At the PBEsol ΔSCF on r2SCAN+rVV10 geometries level, an In atom (in C2H6In; bonded to 2 C, and to 2 O of the surface) of the adsorbed product of the step O-H* + InMe3 → O-InMe2* + CH4 on bixbyite (Ia-3) Y2O3 with a hydroxylated (111) face carrying bridging OH at an areal density of 3.1 nm⁻² (adsorption density 0.52 nm⁻²) (remark: its lab check passed, but had no case like this; its calibration, in a metal, may not carry over; the product may have lower forms) shows an In 3d5/2 core-level binding energy (CLBE, from the surface's pre-adsorption vacuum level, aligned to one measured peak) of 448.38 eV. At the PBEsol ΔSCF on r2SCAN+rVV10 geometries level, a surface In atom (bonded to 2 P, and to O of the adsorbate; 0.6 Å below the adsorbate-free surface's top heavy atom) beside reacted RuO4 (split into O3Ru (on In and P) and O (on In and P)) on bare InP(110) (coverage 0.68 per nm²) (remark: its lab check passed, but had no case like this; its calibration, in a metal, may not carry over; other products may be lower) shows an In 3d5/2 core-level binding energy (CLBE, from the surface's pre-adsorption vacuum level, aligned to one measured peak) of 449.88 eV. At the HSE06 ΔSCF on r2SCAN+rVV10 geometries level, a surface In atom (bonded to 5 O, and to Cl of the adsorbate; 0.8 Å below the adsorbate-free surface's top heavy atom; one of 2 alike) beside reacted SiH2Cl2 (split into ClH2Si (on O) and Cl (on In)) on In2O3(111) (bixbyite, clean surface) (adsorption density 0.56 nm⁻²) (remark: its lab check passed, but had no case like this; its calibration, in a metal, may not carry over; other products may be lower) shows an In 3d5/2 core-level binding energy (CLBE, from the surface's pre-adsorption vacuum level, aligned to one measured peak) of 449.33 eV.